{"formula": "α-cristobalite SiO2(101) with 4.9 single silanols per nm²", "case": "reaction O-TaCl4* + AlHMe2 → O-TaHCl3* + AlMe2Cl (ligand swap with a co-reactant; following O-H* + TaCl5 → O-TaCl4* + HCl; the grafted Ta is bonded to one O and one OH of the surface), 1.63 nm² cell", "xc": "HSE06-D3(BJ)//r2SCAN+rVV10", "remark": "not checked against measurements; that state lies past the path's highest saddle", "adsorption energy before reaction (negative if bound) [eV]": -1.61}